DFT results

DFT (PBEsol) run on BaO4IBr in Aea2, no. 41 (remark: doubtful: the cell and its end members may not have kept one structure) finished: mixing energy relative to BaO4Br2 and BaO4I2 in the Ccce structure = 1.792 meV/atom
GFN1-xTB (tight binding) run on Sn2GeSi in R3m, -1.5% biaxial strain in the (0001) plane finished: mean atomic volume = 27.5 Å^3/atom
DFT (PBEsol) run on MgTiRhGa in F-43m, no. 216 finished: average electron effective mass = 1.59 m_0
PET-OMAD-S+D3(BJ) (machine-learned potential) run on Zn3CdSe4 in P-43m, no. 215 finished: ΔH_f = -0.56 eV atom⁻¹
r2SCAN+SOC run on Ag3Au2Sn in C2, no. 5 finished: DOS near E_F (about ±0.4 eV) = 0.258 states/eV per atom, mixing energy relative to Au5Sn and Ag5Sn in the R32 structure = -40.03 meV/atom
DFT (r2SCAN) run on CaPdSb2O6 in R3, no. 146, at the lattice parameters of CaPdBi2O6 finished: calculated smallest direct gap = 1.324 eV
optPBE-vdW run on LaPdAl4Ge2 in R-3m, no. 166 finished: calculated bandgap energy = 0.00 eV
r2SCAN+D4 run on AgCdGaTe3 in P1 finished: mean atomic volume = 31.8 Å^3/atom
PET-MAD-S 1.6 (machine-learned potential) run on NaLiTe in P42/mmc, no. 131 finished: Voigt–Reuss–Hill shear modulus = 11.58 GPa, Hill-averaged Young's modulus = 29.88 GPa, single-crystal elastic constant C11 = 42.07 GPa, single-crystal elastic constant C12 = 13.82 GPa, single-crystal elastic constant C13 = 15.48 GPa, single-crystal elastic constant C33 = 40.08 GPa
DFT (PBEsol) run on NbReSSe3 in P3m1, no. 156 finished: calculated bandgap energy = 0.00 eV
DFT (r2SCAN) run on Cd2Zn2SSe3 in Amm2 finished: mean atomic volume = 24.8 Å^3/atom
DFT (PBEsol) run on Li2CdSnSeSTe2 in Cm, no. 8 finished: mean atomic volume = 27.5 Å^3/atom
hybrid DFT (HSE06) run on Zr4As3PTe2Se2 in P1, no. 1 finished: mean atomic volume = 21.1 Å^3/atom
vdW-DF-C09 run on PtTa2S4Se2 in C2/m, no. 12 finished: DOS near E_F (about ±0.2 eV) = 0.162 states/eV per atom
HISS run on 3R-copper indium oxide, +0.75% strain applied along the [11-20] axis finished: calculated smallest direct gap = 3.676 eV, E(ε) − E(0) = 0.390 meV/atom, σ (uniaxial, tension positive) = 1.222 GPa
DFT (PBEsol) run on Cd3In2GaSb3S3 in Cm, no. 8 finished: mean atomic volume = 28.7 Å^3/atom